{"compound": "Na2Zn3Te4", "space_group": "P-43m", "system": "-0.5% equibiaxial strain in (111)", "method": "MACE-MPA-0 (machine-learned potential)", "volume [Å³ per atom]": 31.3}
{"compound": "vanadium(II) bromide", "space_group": "P-3m1", "method": "rSCAN", "remark": "not the ground state", "calculated band gap [eV]": 2.05}
{"compound": "CsKBrI", "space_group": "P4mm", "method": "GW (G0W0 from PBE)", "calculated band gap [eV]": 6.16}
{"compound": "LaTiSc2O6", "space_group": "I-42m", "method": "DFT (PBE)", "formation energy [eV per atom]": -3.08}
{"compound": "Na2BiSbO6", "space_group": "R3", "method": "r2SCAN meta-GGA", "volume [Å³ per atom]": 13.6}
{"compound": "SrGa2Al2", "space_group": "Imm2", "method": "PET-MAD-S 1.6 (machine-learned potential)", "bulk modulus [GPa]": 53}
{"compound": "Ac2ZnGe", "space_group": "Fm-3m", "system": "in the Ac2ZnSn lattice", "method": "r2SCAN meta-GGA", "bulk modulus [GPa]": 34}
{"compound": "LuIn3", "space_group": "Pm-3m", "method": "PW91", "Poisson's ratio (Hill average)": 0.324, "longitudinal speed of sound in a polycrystal [km/s]": 3.088, "transverse speed of sound in a polycrystal [km/s]": 1.575, "elastic Debye temperature [K]": 180.8, "measured": "Debye temperature = 151 K (single crystal, Grüneisen-Bloch fit to resistivity)"}
{"compound": "PtNiSi", "space_group": "F-43m", "method": "DFT (PBE)", "lowest optical phonon at the zone centre (negative if imaginary) [cm⁻¹]": 174.7}
{"compound": "GaMgInO4", "space_group": "R3m", "method": "DFT (PBEsol)", "remark": "doubtful", "hole mass (harmonic mean over directions) [m_e]": 2.873}
{"compound": "Sr2TiNbO6", "space_group": "P4/mmm", "method": "DFT (PBEsol)", "elastic constant C33 [GPa]": 358.8, "elastic constant C44 [GPa]": 86.45}
{"compound": "cubic perovskite PbSnO3", "space_group": "Pm-3m", "system": "+1% uniaxial strain along [001]", "method": "CHGNet 0.3.0 (machine-learned potential)", "energy relative to the unstrained cell [meV/atom]": 0.734, "uniaxial stress, positive in tension [GPa]": 1.679}
{"compound": "Sn2Si2CGe3", "space_group": "R3m", "system": "-2% equibiaxial strain in (0001)", "method": "DFT (PBEsol)", "density of states within about 0.2 eV of the Fermi level [states/eV per atom]": 0.119, "energy relative to the unstrained cell [meV/atom]": 9.551, "mean in-plane stress, positive in tension [GPa]": -3.561}
{"compound": "In3Sb", "space_group": "Pmm2", "system": "-3.6% equibiaxial strain in (100)", "method": "DFT-LDA", "longest distance from In to its first shell of neighbours [Å]": 3.382, "strain normal to the (100) plane [%]": 5.569}
{"compound": "TaMoN2", "space_group": "P-6m2", "method": "DFT-LDA", "formation energy [eV per atom]": -1.12}
{"compound": "ZrSnN2Cl2", "system": "2D form", "method": "HSE06@PBE", "calculated band gap [eV]": 2.64}
{"compound": "TaVGe2Si2", "space_group": "Cm", "method": "DFT (PBE)", "formation energy [eV per atom]": -0.24}
{"compound": "BaCd2S3", "space_group": "Cmmm", "system": "in the SrCd2S3 lattice", "method": "DFT (PBEsol)", "density of states within about 0.2 eV of the Fermi level [states/eV per atom]": 0.129}
{"compound": "KSbS2", "space_group": "C2/c", "method": "r2SCAN meta-GGA", "volume [Å³ per atom]": 29.8}
{"compound": "HgAl2Te4", "space_group": "I-4", "method": "DFT (PBEsol)", "volume [Å³ per atom]": 31.6}
{"compound": "HfZrO4", "space_group": "R-3m", "method": "DFT (PBE)", "calculated band gap [eV]": 3.46}
{"compound": "Co2FeMg", "space_group": "P4/mmm", "method": "EAM (force field)", "remark": "doubtful: it relaxed to a cell whose proportions differ from the given one's by over 8%", "lowest optical phonon at the zone centre (negative if imaginary) [cm⁻¹]": 171.3}
{"compound": "ordered Ta0.25Nb0.75P", "space_group": "R-3m", "method": "r²SCAN+SOC", "calculated band gap [eV]": 0.00}
{"compound": "AgCuAl", "space_group": "C2/m", "method": "r2SCAN meta-GGA", "density of states within about 0.2 eV of the Fermi level [states/eV per atom]": 0.228}